Calculations on SrCaCo4O4 (I422) with PBEsol (remark: doubtful) yield an average volume per atom of 14.4 Å³/atom.

Calculations on PdZrF6 (R-3) (pressurized to 1.5 GPa) with r2SCAN yield a reflectivity R(λ = 589 nm) of 3.555 %, an index of refraction n for 589 nm light of 1.465, a 589 nm extinction coefficient of 0.009, an index of refraction n for 193 nm light of 1.395 and a 193 nm extinction coefficient of 0.208.

With r2SCAN, we obtain for AgNi7 (R-3m) a net magnetic moment μ of 0.63 μB per atom.

With LDA, we obtain for Co4In3Sn2Sb (P3m1) (remark: doubtful: it includes the strain energy of another functional's geometry) a ΔH_f of 0.00 eV atom⁻¹.

With LDA, we obtain for LaPtAuGa2 (P4/nmm) a theoretical VBM–CBM gap of 0.00 eV.

With LDA, we obtain for Co2AuSn (P4/mmm) a ΔH_f of 0.06 eV atom⁻¹.

With PET-OMat-S+D3(BJ) (machine-learned potential), we obtain for TeAsI (P21/m) (-1.2% biaxial strain parallel to (100)) an average volume per atom of 31.6 Å³/atom.

Calculations on BeCd2SSe2 (Cm) with PBEsol yield an average volume per atom of 22.7 Å³/atom.